DFT results

Calculations on TaTi3Co12 intermetallic [Immm, No. 71] with DFT-PBEsol yield a net magnetization of 0.68 μ_B/atom.

Calculations on VAlFe2 intermetallic [F222, No. 22] with DFT-PBEsol (remark: doubtful) yield a net magnetization of 0.33 μ_B/atom.

With DFT (r2SCAN), we obtain for the (100) surface of TiVO3 [P21/m] (9.1 Å film) a net magnetization of 0.54 μ_B/atom.

With HISS, we obtain for the cesium rubidium iron fluoride Cs2RbFeF6 [Fm-3m, No. 225] a net magnetization of 0.50 μ_B/atom.

Calculations on Fe2CoNi3 intermetallic [P-3m1, No. 164] with hybrid DFT (HSE06) (remark: doubtful: the cells may be in different spin or electronic states, so their differences needn't come from the stated change) yield a net magnetization of 1.70 μ_B/atom.

With hybrid DFT (HSE06), we obtain for the lithium cerium copper phosphide LiCeCu2P2 [P-3m1, No. 164] a net magnetization of 0.17 μ_B/atom.

With vdW-DF2, we obtain for MnNi3 intermetallic [I4/mmm, No. 139] (remark: not the ground state) a net magnetization of 1.02 μ_B/atom. Experiment gives MnNi3 (Cu3Au type, Pm-3m) a saturation moment per atom of 1.1 μB (0 K, ordered state).

With HSE06+D3(BJ), we obtain for the niobium rhenium selenide Nb3ReSe8 [Cm, No. 8] a net magnetization of 0.16 μ_B/atom.

Calculations on a film with its surfaces parallel to the (0001) planes of Fe (about 8 Å thick, with In for the outermost Fe) with DFT-PBEsol (remark: doubtful) yield a net magnetization of 0.45 μ_B/atom.

With DFT-PBEsol, we obtain for a (100) slab of Sc4FeRh3 intermetallic [I4/mmm, No. 139] (11.2 Å film) a net magnetization of 0.10 μ_B/atom.

With DFT (r2SCAN), we obtain for the (101) ordered Hf0.8Zr0.2Co surface [P4/mmm, No. 123] (9.2 Å film) a net magnetization of 0.43 μ_B/atom.

Calculations on a film with its surfaces parallel to the (110) planes of SrLa2 intermetallic (about 8 Å thick, with Eu for the outermost Sr) with DFT-PBEsol yield a net magnetization of 1.70 μ_B/atom.